Computed values

GeSi2N4 [P2_1/m, No. 11], (010)-oriented surface, film 7.4 angstroms in thickness by DFT-PBEsol -> computed band gap 1.00 eV
B2 TiRu [Pm-3m], neutral Ti vacancy, 32-atom cell, Ru-rich by DFT (r2SCAN) -> defect formation energy 2.47 eV
In2SeS [R3m, No. 160], nanosheet, 2L by HSE06@PBE (remark: doubtful) -> ionization energy 6.48 eV
RhAl5 [Amm2, No. 38], neutral missing Rh atom (v_Rh), Rh-rich environment, 36 atoms per supercell by DFT-PBEsol -> defect formation energy 2.70 eV